DFT results

[DD-r2SCANH] LiBi4Nb3O14 (space group #15), neutral O-site vacancy (site 3 of 7), 44 atoms/cell: theoretical E_gap (HOMO-LUMO) = 2.132 eV
[B3LYP] VCl3 (space group P-31m), neutral Cu interstitial, 24-atom cell: theoretical E_gap (HOMO-LUMO) = 0.527 eV, net magnetic moment of the simulation cell (spin only) = 13 μB, maximum spin magnetic moment on a single atom = 1.958 μB